First-principles data

compound; theory; remark; reaction enthalpy at 298 K [kJ/mol]
the gas-phase reaction InH2(OSiMe3) → InH + SiMe3(OH); ωB97M(2)//PBE0-D3(BJ); not checked against measurements; 60.9